Computed values

## La2YIn [P4/mmm]
r²SCAN results
enthalpy of formation: -0.36 eV per atom

## BaCeNi2Si2 [P-3m1]
GGA-PBE results
volume: 21.4 Å³/atom

## InBO2 [P21]
GGA-PBE results
volume: 18.8 Å³/atom

## LiBeN [P4/nmm]
r²SCAN results
net spin moment: 0.00 μ_B/atom

## Zn3Mo4S8Cl6 [P312]
r2SCAN+rVV10 results
net spin moment: 0.00 μ_B/atom

## BiZrO3(IO3) [P21/c]
r2SCAN+rVV10 results
theoretical density: 7.09 g/cm3
energy relative to competing phases: 46 meV per atom
crystal binding energy relative to isolated atoms: 4.80 eV per atom

## Li2BaSiS4 [I-42m]
DD-r2SCANH with spin-orbit coupling results
calculated band-gap energy: 4.55 eV

## MgTiF6 [Fm-3m]
r²SCAN results
ion-clamped dielectric constant (r²SCAN): 2.14

## SbSeI [Pnma]
r2SCAN+rVV10, averaged at 300 K results
mean hole effective mass m_h*: 1.21 m0

## LiInGeS4 [I-4]
r2SCAN+rVV10 results
calculated E_g^dir: 3.09 eV

## Hf2W3NiSi3 [Amm2]
r²SCAN results
volume: 15.1 Å³/atom

## Pb4B5P5O24 [C2]
r²SCAN results
ε_inf: 3.06
wavenumber of the lowest optical phonon at the Γ point: -24 1/cm
maximum zone-center phonon frequency with LO-TO splitting: 1318 1/cm

## PbCuScS3 [P21/m]
r²SCAN results
enthalpy of formation: -1.21 eV per atom

## half-Heusler LiAuSb
GGA-PBEsol results
net spin moment: 0.00 μ_B/atom

## ThOs2Si2 [I4/mmm]
phonons alone in r2SCAN, at 300 K results
electronic mean free path ℓ at room temperature calculated with r²SCAN: 7.0 nm

## LiCdF3 [R3c]
r2SCAN, with polar phonons by Feynman's polaron results
large-polaron mass m_pol (electrons): 1.090 m0